{"formula": "Cr4Si2O9F2", "sg": "P321, #150", "xc": "r2SCAN+U+rVV10", "net magnetic moment [μB per atom]": 0.00}
{"formula": "Li4CdGe2TeS6", "sg": "Cc, #9", "xc": "r2SCAN+rVV10", "theoretical band gap [eV]": 2.69}